| crystal | symmetry | system | functional | remark | formation energy with the Fermi level at midgap [eV] |
|---|---|---|---|---|---|
| delafossite CuGaO2 | R-3m | O vacancy, in the growth that favours it most | r2SCAN with HSE06 band edges | further charges may be stable | 3.30 |
| Cd2Na3AsO6 | C2/m | magnesium substituting for sodium (Mg(Na)), site 4g at 0 0.34 0, in the growth that favours it most | r2SCAN with HSE06 band edges | - | -0.11 |
| palladous nitrate (Pd(NO3)2) | P21/c | lithium interstitial defect (Li(i)), in equilibrium with the phases into which the crystal would decompose | r2SCAN+rVV10 with HSE06 band edges | further charges may be stable | 2.53 |
| PdZnSr2O5 | Cmc21 | oxygen monovacancy (V(O)), site 4a at 0 0.36 0.68, in equilibrium with the phases into which the crystal would decompose | r2SCAN with HSE06 band edges | further charges may be stable | 1.68 |